First-principles data

Q: What does rev-vdW-DF2 give for Co3(CO)9Se(s) (2 formula units per primitive cell of the P-1 molecular crystal)?
A: The nearest Co–O distance between neighboring molecules is 3.87 Å.

Task: estimate the ωB97M-V/C-PCM//B3LYP-D4 with no outer waters result for the formation of [VCl2(H2O)4]⁺ from [VCl(H2O)5]²⁺ and Cl⁻ in water with loss of H2O (remark: the same calculation in ωB97M-V/SMD missed its lab check).
Answer: common logarithm of the equilibrium binding constant at 25 °C 8.5

Q: What does r2SCAN on HSE06 geometries give for In on Si's site next to a vacancy of Si in diamond cubic Si (space group Fd-3m) (charge 0, spin 1/2, about C2h symmetry, nucleus: Si with 4 Si at 2.35 to 2.36 Å, 3.91 Å from the atom with the most spin, mean of 4 alike) (remark: sensitive to the k-mesh)?
A: The spin density integrated over the atom's Voronoi cell is 0.020 electrons.

Q: What does r2SCAN+rVV10 give for monoclinic (P21/c) Hf0.5Zr0.5O2 where Y and Ga occupy 6.25% and 6.25% of the cation sites and compensating vacancies occupy 3.12% of the O sites (zero pressure, one Hf14Zr14Y2Ga2O62 SQS)?
A: The volumetric mass density is 7.591 g cm⁻³ and the effective IR-active phonon frequency is 328 1/cm.

Q: What does RPBE//rev-vdW-DF2 give for Al(N(CH3)2)3 adsorbed on Al-terminated γ-TiAl(110) (remark: the same calculation in rev-vdW-DF2 missed its lab check on binding energies)?
A: The adsorption free energy in the harmonic approximation at 200 °C and 10 Pa is 0.53 eV, the adsorption free energy in the harmonic approximation at 300 °C and 10 Pa is 0.85 eV and the adsorption free energy in the harmonic approximation at 400 °C and 10 Pa is 1.17 eV.

Task: estimate the r2SCAN+rVV10 on rescaled PBEsol geometries result for the solute Mn on the (110) surface of Mo (space group Im-3m) (unreconstructed, with the step along [1-11], on the vicinal (5 4 -1) surface with terraces 11.5 Å wide, one Mn per 8.1 Å of step, with Mn in place of a top-layer Mo atom in the terrace's middle) (remark: relaxed with another moment than this method's).
Answer: local magnetic moment on Mn 3.6 μ_B

Q: What does optB86b-vdW give for parallel-stacked bilayer WSe2 in AbA BcB registry (at 1 GPa vertical pressure, sites listed from the bottom up, capitals for anions) (remark: not checked against measurements)?
A: The potential step (top vacuum minus bottom vacuum) is -64.6 mV, the interlayer shear mode of rigid layers is 17.3 1/cm, the rigid-layer breathing mode frequency is 30.0 1/cm, the energy splitting of the two highest occupied bands at K is 76 meV and the atom-averaged electrostatic potential of the upper layer minus that of the lower layer is -62.3 mV.

Q: What does transition-state theory on rev-vdW-DF2//r2SCAN+rVV10 give for the reaction RuCp2 → C10H9Ru* + H* (by C-H scission, and then H2O leaves to the gas, taking the surface's OH with it; RuCp2 = bis(cyclopentadienyl)ruthenium) on Cu2O(100) with bridging OH at an areal density of 5.6/nm², standing in for copper's native oxide (1.43 nm² periodic slab, gas held at 10 Pa) (remark: this method missed its lab check on sticking probabilities; a lower path may exist)?
A: The Arrhenius activation energy of the surface reaction starting from the adsorbed state at 250 °C is 1.33 eV, the log10 of the forward rate constant from the adsorbed state (s⁻¹) at 250 °C is -0.1, the lg(k_rev/s⁻¹), T = 250 °C is 10.5 and the log10 of the fraction of impinging molecules that react at 250 °C is -11.1.

Task: estimate the RPBE on rescaled r2SCAN geometries result for a free-standing 0.88 nm thick (110) film of Cu (space group Fm-3m) (7 atomic layers, 300 K, current along [001]) (remark: not checked against measurements).
Answer: G_ball/W 10.8 G₀/nm, Sharvin conductance per unit area 0.918 ×10¹⁵ S/m², ballistic G/A as a fraction of the bulk value 0.873 and conductivity ratio σ/σ_bulk assuming equal, constant relaxation times 0.779

Task: estimate the DFT-PBEsol result for oxygen-deficient antipolar Pbca HfO2 with cation fractions of 3.12% Y and 3.12% Gd compensated by vacancies at 1.56% of the oxygen positions (zero pressure, one Hf30YGdO63 SQS) (remark: not checked against measurements).
Answer: ΔE relative to the polar Pca2_1 phase -11.7 meV per formula unit

Task: estimate the scalar-relativistic CCSD(T) result for a neutral Se atom interacting with a neutral Sr atom in vacuum (lowest-lying state found, unrestricted orbitals) (remark: unlike r2SCAN's).
Answer: number of unpaired electrons (n_α − n_β) at r = 1.2 Å 0.00 and number of unpaired electrons (n_α − n_β) at r = 1.3 Å 0.00

Task: estimate the DFT-r2SCAN result for the Ti_Si defect in 4H-SiC (Si(k) site, total magnetization 0 μ_B (q = 0) and 1 μ_B (q = -1)) (remark: one charge would lose its carrier to a band; such energies were too low in their lab check).
Answer: E_opt (vertical), electron photoionization to the conduction band from charge -1 0.22 eV and vertical luminescence energy for valence-band hole capture, initial defect charge -1 2.39 eV

Task: estimate the PBE0-D3(BJ)//ωB97X-D3(BJ) result for gaseous GeHF2 (name: difluorogermyl radical) (remark: not checked against measurements).
Answer: ionisation energy (vertical) 10.24 eV, adiabatic ionization energy 9.02 eV, EA_v 1.88 eV, adiabatic electron affinity EA_ad 2.54 eV and vertical detachment energy of the anion 3.00 eV

Q: What does RPBE give for tetragonal Al3 Ta1 (space group No. 139) (D0_22 structure)?
A: The cell parameter a is 3.882 Å and the lattice constant c is 8.610 Å.

Task: estimate the r2SCAN+rVV10 with PBEsol's Born charges and ε∞ result for perovskite BaTiO3 with 2 Zr for Ti in 8 formula units (one quasi-random cell, stress-free, space group Cm, pseudocubic axes a ≤ b ≤ c, single domain at 0 K and fixed strain) (remark: this method missed its lab check; the cell is polar, so this may be a frozen ferroelectric's response).
Answer: smallest principal value of the zero-frequency dielectric tensor 24.3, intermediate principal static dielectric constant 45.2 and largest eigenvalue of the static dielectric tensor 49.7

Task: estimate the TASK on r2SCAN+rVV10 geometries result for a shorted PbTiO3-based FeCAP (P4mm phase, (001) orientation) with Pt(001) electrodes (17 cation planes thick, ending in TiO2, fcc Pt strained to fit the film, abrupt single-domain model, with Nb in place of all the outermost cations at its top interface, polarized toward the top interface) (remark: the same calculation in HSE06 missed its lab check).
Answer: Φ_n (P pointing away from the interface) 1.15 eV, φ_Bn at the interface where P points from the film into the electrode 0.96 eV, hole barrier Φ_h at the interface with negative bound polarization charge 1.40 eV and hole barrier height for polarization directed toward the interface 1.59 eV

Q: What does rev-vdW-DF2 give for CHCHCHCHCH adsorbed on the Ru(0001) surface?
A: The shortest adsorbate-to-substrate C–Ru bond distance is 2.04 Å, the shortest adsorbate-to-substrate H–Ru bond distance is 1.89 Å, the r(C–H) within the adsorbate is 1.18 Å and the length of the longest C-C bond within the adsorbed species is 1.44 Å.

Task: estimate the DFT-PBEsol result for Te-substituted rutile TiO2 (2 Te_Ti per 8-f.u. cell) (single SQS, zero stress, space group Cm) (remark: not checked against measurements).
Answer: lowest zone-centre optical mode frequency (24-atom cell, LO–TO splitting neglected) 45 1/cm and maximum optical phonon frequency at Γ (24-atom cell, LO–TO splitting neglected) 769 1/cm

Q: What does r2SCAN + dilute-defect thermodynamics give for the V_Al defect in orthorhombic Al3 Ni5 (space group No. 65) (Al 2b site, a < b) (remark: not checked against measurements)?
A: The low-temperature effective formation energy at exact stoichiometry is 1.56 eV.

Q: What does scalar-relativistic r2SCAN give for a neutral Br atom interacting with a neutral Mo atom in vacuum (lowest-lying state found, unrestricted orbitals) (remark: spin-contaminated, so the true ground state's may differ)?
A: The number of unpaired electrons (n_α − n_β) at r = 0.3 Å is 3.

Task: estimate the DFT-PBEsol result for an oxygen vacancy in a stack of a-HfO2 between two TaN(001) electrodes (2.1 Å from the outermost electrode layer at interface 1, site with 3 Hf + 1 Ta nearest neighbours, areal density 8.0×10¹³ cm⁻²) (remark: one site in one model; only its sign was checked against measurements).
Answer: electron barrier shift (positive for an increase in effective work function) 0.06 eV

Q: What does rev-vdW-DF2 give for a 2-atom Cu cluster on β-Si3N4(10-10) with 4.5 NH2 and 4.5 NH per nm² (lowest-lying isomer found, unreacted with the support) (remark: the same calculation in r2SCAN+rVV10 missed its lab check; may include a change of the surface itself)?
A: The energy released per atom when isolated adatoms aggregate into the cluster (positive if exothermic) is 1.00 eV, the adatom detachment energy (one atom, final state an isolated adatom) is 1.99 eV, the excess energy per atom relative to the bulk metal is 1.58 eV and the cohesive energy per atom of the adsorbed cluster, including its bonding to the surface, vs. free atoms (positive = bound) is 2.02 eV.

Q: What does DFT-HSE06 give for V_O–Cl complex near the a-HfO2/a-In2O3 interface (0.6 Å into the a-In2O3 from interface 1) (remark: one site in one model; shallow levels aren't counted)?
A: The charge state stable throughout the band gap of amorphous In2O3 is 1 e.

Q: What does HISS give for Zn on Si's site in Si2N2O (space group Cmc21) (net spin 1 μB at charge -1 and 0 μB at charge -2) (remark: such values missed their lab check)?
A: The E_rel (q = -1, from the q = -2 geometry) is 1.04 eV, the S_HR in charge state -1, from the geometry of charge state -2 is 17, the effective harmonic phonon energy of the q = -1 potential energy curve in the -1/-2 configuration coordinate diagram is 52 meV, the E_rel (q = -2, from the q = -1 geometry) is 1.16 eV, the S_HR in charge state -2, from the geometry of charge state -1 is 17 and the effective harmonic phonon energy of the q = -2 potential energy curve in the -1/-2 configuration coordinate diagram is 59 meV.